Si11Sn (space group No. 21), neutral silicon-site vacancy (site 4 of 5), 24-atom supercell, Sn-rich conditions / r2SCAN / defect formation enthalpy ΔHf: 3.60 eV
SrPdSb (space group P63/mmc), neutral Sr-on-Sb antisite, 24-atom cell, from the pure elements / r2SCAN (remark: doubtful) / defect formation enthalpy ΔHf: 2.46 eV
CaPd3Sb4Sr2 (space group No. 115), neutral antimony-site vacancy (site 3 of 3), vs. pure elements, 30 atoms/cell / AM05 (remark: doubtful: it includes the strain energy of another functional's geometry) / defect formation enthalpy ΔHf: 1.74 eV
HfIrNiRh (space group No. 47), neutral antisite rhodium on the nickel sublattice, vs. pure elements, 32 atoms/cell / r2SCAN+rVV10 / defect formation enthalpy ΔHf: -0.38 eV
ordered Ga0.75Al0.25Sb (space group No. 20), neutral gallium-site vacancy (site 2 of 2), vs. pure elements, 32 atoms/cell / PBEsol (remark: doubtful) / defect formation enthalpy ΔHf: 2.23 eV
Pt5S4Se3Te3 (space group P3m1), neutral Te vacancy (site 2 of 3), 45-atom cell, from the pure elements / HSE06+D3(BJ) (remark: doubtful: it includes the strain energy of another functional's geometry) / defect formation enthalpy ΔHf: 2.52 eV
Al2CuRh3 (space group No. 123), neutral rhodium-site vacancy (8-fold site), vs. pure elements, 24 atoms/cell / PET-MAD-S 1.6 (machine-learned potential) / defect formation enthalpy ΔHf: 1.48 eV
Pd3Sc4Zn (space group No. 123), neutral palladium-site vacancy (next to 5 Pd, 8 Sc and 1 Zn), vs. pure elements, 32 atoms/cell / PET-OMAD-S (machine-learned potential) / defect formation enthalpy ΔHf: 2.38 eV
BiN2STi4 (space group No. 187), neutral titanium-site vacancy (site 2 of 2), vs. pure elements, 32 atoms/cell / MS0 (remark: doubtful: it includes the strain energy of another functional's geometry) / defect formation enthalpy ΔHf: 1.72 eV
PbS2Sn (space group No. 12), neutral antisite lead on the sulfur sublattice (site 4 of 4), vs. pure elements, 48 atoms/cell / r2SCAN (remark: doubtful: the cells may differ in a second way, such as a distortion that only some of them made, so their differences needn't come from the stated change) / defect formation enthalpy ΔHf: 2.43 eV
CdMg2O6Zn3 (space group No. 6), neutral magnesium-site vacancy (site 1 of 2), vs. pure elements, 24 atoms/cell / PBEsol / defect formation enthalpy ΔHf: 8.18 eV
C15 Al2Pu, neutral aluminum-site vacancy, 24-atom supercell, Pu-rich conditions / PBEsol (remark: doubtful: the cell, or its vacuum, may be too small for this result) / defect formation enthalpy ΔHf: 0.57 eV